Computed values

yttrium aluminum garnet (Y3Al5O12), temperature: 600 | Boltzmann equation in r2SCAN | orientationally averaged κ_lat at 600 K from r2SCAN: 5.1 W/m-K | lattice contribution to the thermal conductivity along the least conducting axis at 600 K, calculated by solving the BTE with the r²SCAN functional: 5.09 W/m-K | κL,max/κL,min at 600 K (r2SCAN, BTE): 1.00 | r2SCAN BTE mode-averaged phonon linewidth normalized by frequency at 600 K: 2.78 % | off-diagonal fraction κOD/κL at 600 K (BTE, r2SCAN): 27.62 %